Task: estimate the DFT (LDA) result for a neutral Cd-on-Mg antisite (site 2 of 2) in Mg2CdZn5O8 in P3m1 (48-atom cell).
Answer: computed largest spacing between adjacent energy levels near the Fermi level 0.322 eV and computed highest occupied to lowest unoccupied eigenvalue gap 0.322 eV

Q: What does DFT-HSE06 give for a CaMg2P2O8(10-11) slab in P-3, no. 147 (film 11.5 angstroms in thickness)?
A: The ionization potential is 7.77 eV.

Q: What does DFT-PBEsol give for NaCaNi4In4 in P-1, no. 2?
A: The cell volume per atom is 19.5 Å³ per atom.

Task: estimate the DFT (LDA) result for ScHfTaO6 in P42nm, no. 102.
Answer: reciprocal of the direction-averaged inverse hole effective mass 1.971 m_0